* alpha-quartz SiO2 [P3221], v_O center, charge +1, spin 1/2, about C1 symmetry, nucleus: O with 2 Si at 1.61 to 1.62 Å, 1.62 Å from the atom with the most spin, the highest in isotropic coupling's size of 3 such: HSE06 hybrid DFT (remark: this charge is never the stable one) smallest-magnitude principal value of the ¹⁷O hyperfine tensor -86.1 MHz, ¹⁷O principal hyperfine coupling constant (middle by magnitude) -87.1 MHz, principal component of A(¹⁷O) with the largest absolute value -111 MHz, core-polarization contribution to the ¹⁷O isotropic hyperfine coupling constant 4.68 MHz